Simulation summary

formula, space group, case, functional, result
LiFeN, P63mc, +0.75% uniaxial strain along [0001], DFT-PBEsol, lattice parameter a 2.932 angstrom; c-axis length 8.480 angstrom; volumetric mass density 4.038 g/cm³; average nearest-neighbour interatomic distance 1.917 angstrom; shortest Fe–neighbor distance in the first coordination shell 1.759 angstrom; longest center-to-vertex distance in the Fe coordination polyhedron 1.759 angstrom
monoclinic Mn2SiTeO7, "Cm, #8", -2.4% biaxial strain parallel to (001), DFT-PBEsol, largest local spin magnetic moment μ_spin 3.633 μ_B; total energy per atom referenced to zero strain 8.903 meV atom⁻¹; mean in-plane stress (negative in compression) -4.936 GPa